Calculated properties

## Cu2SnGeO6 (space group Pmm2)
PBEsol+SOC results
remark: not the ground state; doubtful: it includes the strain energy of another functional's geometry
E_mix (ref. CuGeO3 and CuSnO3, both Pmma): 42.29 meV/atom